Simulation summary

YN (P6$_{3}$/mmc, hexagonal) was studied in DFT-PBEsol, where its energy relative to the rock-salt phase equals 124.2 meV/atom.

Within rev-vdW-DF2, h-BN (-1.6% uniaxial strain along [1-100]) is found to have an average Poisson strain of 0.140 %.

Within DFT-PBEsol, Hg$_{2}$ZnSe$_{3}$ (P3m1, trigonal) is found to have a crystal density of 7.280 g/cc, a mean nearest-neighbour distance of 2.554 Å, a lattice constant a of 4.209 Å, a c-axis lattice parameter of 20.92 Å and an average distance from the Hg site to its 4 nearest neighbors of 2.637 Å.

Pt$_{3}$PdSi$_{4}$ (Pm, monoclinic) was studied in DFT (LDA), where its smallest first-neighbour distance of platinum equals 2.406 Å and its maximum distance from Pt to its first-shell neighbors equals 2.902 Å.

CoGa3 (P42/mnm) (+2% uniaxial strain along [100], other dimensions held) was studied in DFT-PBE, where its mean nearest-neighbour distance equals 2.394 Å, its smallest first-neighbour distance of gallium equals 2.386 Å and its maximum distance from Ga to its first-shell neighbors equals 2.937 Å.

YSc$_{2}$N$_{3}$ (I4/mmm, tetragonal) was studied in PBE0, where its theoretical bandgap energy equals 1.7 eV.

Within PET-OMat-S (machine-learned potential), Hf$_{2}$W$_{2}$CN$_{3}$ (P$\bar{6}$m2, hexagonal) is found to have a lowest optical-branch frequency at the BZ center (negative for an imaginary mode) of 75.56 1/cm.

Li2TiMoO6 (R3) was studied in PET-OMAD-S (machine-learned potential), where its bulk modulus equals 108 GPa.

TiNbCl6 (Fm-3m) (at 2 GPa) was studied in PET-OMAD-S (machine-learned potential), where its average volume per atom equals 26 Å3/atom.

Within DFT-PBE, rutile ZnF$_{2}$ (P4$_{2}$/mnm, tetragonal) (+0.75% shear strain between [001] and [100]) is found to have a mean nearest-neighbour distance of 2.066 Å, a smallest first-neighbour distance of fluorine of 2.066 Å and a maximum distance from F to its first-shell neighbors of 2.074 Å.

GaAl2N3 (P3m1) (+3% shear strain between [11-20] and [1-100]) was studied in DFT (r2SCAN) (remark: doubtful), where its directionally averaged hole effective mass (harmonic mean) equals 0.617 mₑ.

La$_{5}$YO$_{9}$ (P3m1, trigonal) (+6.75% shear strain between [0001] and [1-100]) was studied in DFT-PBE, where its strain energy equals 13.98 meV/atom and its shear stress τ equals 4.127 GPa.

CsCl-type RuSi (at 3 GPa) was studied in DFT-PBEsol (remark: doubtful), where its DOS near E$_{F}$ (about ±0.2 eV) equals 0.111 states/eV per atom.

Ag$_{2}$ClBr (P3m1, trigonal) was studied in PET-OMat-S (machine-learned potential), where its formation energy per atom equals -0.5 eV per atom.

Ruddlesden–Popper Sr3V2O7 (I4/mmm) (+2% uniaxial strain along [001], other dimensions held) was studied in PET-OMAD-S (machine-learned potential), where its strain energy equals 3.565 meV/atom and its uniaxial stress (tension positive) equals 4.585 GPa.

MgSbF$_{5}$ (P2$_{1}$/c, monoclinic) (+0.8% biaxial strain in the (010) plane) was studied in DFT-PBE, where its theoretical bandgap energy equals 4.3 eV.

Ba2ZrNbO6 (P4/mmm) (-1.6% biaxial strain in the (100) plane) was studied in DFT-PBEsol, where its DOS near E$_{F}$ (about ±0.2 eV) equals 0.203 states/eV per atom, its strain energy equals 9.225 meV/atom and its average of the two in-plane principal stresses (tension taken as positive) equals -6.511 GPa.

Within DFT-PBE, Ba2ScTaO6 (P4/mmm) is found to have a stiffness matrix element C33 of 237.7 GPa, a stiffness matrix element C44 of 84.95 GPa, a Hill-averaged Poisson ratio of 0.236, a longitudinal wave velocity of the polycrystalline aggregate of 6.220 km s⁻¹, a shear sound speed (polycrystalline) of 3.657 km s⁻¹ and a θ$_{D}$ from elastic constants of 496.9 K.

TaNbN$_{2}$ (Pmma, orthorhombic) (-1% uniaxial strain along [010]) was studied in DFT (r2SCAN), where its DOS near E$_{F}$ (about ±0.2 eV) equals 0.158 states/eV per atom, its strain energy equals 1.672 meV/atom and its uniaxial stress (tension positive) equals -5.354 GPa.

CdSn5S6 (Cmm2) was studied in DFT (r2SCAN) (remark: doubtful: it includes the strain energy of another functional's geometry), where its formation energy per atom equals -0.3 eV per atom.

V$_{2}$O$_{5}$ (Cmmm, orthorhombic) was studied in DFT-PBE (remark: doubtful: it includes the strain energy of another functional's geometry), where its formation energy per atom equals -2.1 eV per atom. As measured, V2O5 (Pmmn) has a formation enthalpy of -1552 kJ/mol (298 K).

Within DFT-PBEsol, hexagonal WSi$_{2}$ (P6$_{2}$22, hexagonal) is found to have a lattice constant a of 4.582 Å, a c-axis lattice parameter of 6.611 Å, a crystal density of 9.946 g/cc, a mean nearest-neighbour distance of 2.565 Å and a minimum nearest-neighbour distance for W of 2.576 Å. As measured, it has a = 4.614, c = 6.414 Å (hexagonal) and a density of 10.12 g/cm³ (CrSi2 type (C40), X-ray density).

Within DFT (r2SCAN), YAl$_{2}$Ge$_{2}$ (P$\bar{3}$m1, trigonal) is found to have a DOS near E$_{F}$ (about ±0.2 eV) of 0.286 states/eV per atom.

zinc-blende HgSe was studied in DFT (r2SCAN), where its bulk modulus equals 50 GPa. Experiment gives it a bulk modulus of 53.8 GPa.

Sn$_{3}$SeTe$_{2}$ (P$\bar{3}$m1, trigonal) was studied in DFT (r2SCAN), where its average volume per atom equals 31 Å3/atom.

AlB$_{2}$As$_{2}$P (P3m1, trigonal) was studied in DFT-PBEsol, where its average volume per atom equals 16 Å3/atom.

ScZnInO$_{4}$ (R3m, rhombohedral) (+3% biaxial strain in the (0001) plane, other dimensions held) was studied in r²SCANh, where its theoretical E$_{g}$ (direct) equals 2.911 eV.

Within DFT (r2SCAN), Ni$_{3}$Al$_{4}$ (C2/m, monoclinic) (remark: doubtful: it includes the strain energy of another functional's geometry) is found to have a formation energy per atom of -0.4 eV per atom.

ScTiN2 (P4/mmm) (at 5 GPa) was studied in DFT (r2SCAN), where its lattice constant a equals 3.071 Å, its c-axis lattice parameter equals 4.329 Å, its crystal density equals 4.914 g/cc, its mean nearest-neighbour distance equals 2.165 Å, its smallest first-neighbour distance of titanium equals 2.165 Å and its maximum distance from Ti to its first-shell neighbors equals 2.172 Å.

Within DFT-PBE, TaW (Cmmm, orthorhombic) (+3% uniaxial strain along [010], other dimensions held) is found to have a DOS near E$_{F}$ (about ±0.2 eV) of 0.763 states/eV per atom, a Fermi velocity averaged over the Fermi surface of 6.279 10⁵ m/s, a strain energy of 15.86 meV/atom and a uniaxial stress (tension positive) of 9.598 GPa.

Within DFT-PBE, Li$_{2}$TaVO$_{6}$ (R$\bar{3}$, rhombohedral) is found to have a theoretical E$_{g}$ (direct) of 1.559 eV.

In$_{5}$N$_{4}$As (Imm2, orthorhombic) was studied in DFT-PBE (remark: without LO-TO splitting), where its maximum zone-center phonon frequency (no LO-TO splitting) equals 515 1/cm.